{"compound": "Mg2Sn3Y", "space_group": "Cmmm, no. 65", "method": "DFT-r2SCAN", "resistivity times mean free path along worst axis [×10⁻¹⁶ Ω m²]": 16.3}